Calculated properties

Crystal  Symmetry  Method  Remark  Formation energy referenced to the P2/m phases of Ba<sub>4</sub>Sn<sub>2</sub>Bi<sub>5</sub> and Ba<sub>4</sub>Pb<sub>2</sub>Bi<sub>5</sub> [meV/atom]
Ba4SnPbBi5  Pm  WC  doubtful: it includes the strain energy of another functional's geometry  1.009